First-principles data

| Formula | Symmetry | Theory | Result |
|---|---|---|---|
| tetragonal Nb5Si2As(1 0 5) slab | I4/mcm | r2SCAN | surface energy 2.36 J/m² |
| orthorhombic YGe2(0 1 0) slab | Cmmm | r2SCAN | work function 4.64 eV |
| trigonal GaSrGeH | P3m1 | a search for surface states (r2SCAN) | calculated reach of empty surface states into the gap 0.22 eV; calculated reach of filled surface states into the gap 0.00 eV; calculated part of the gap that surface states fill 0.22 eV |
| Li2CdSnSe4 | I-42m | r2SCAN+rVV10 | energy of formation -0.91 eV per atom |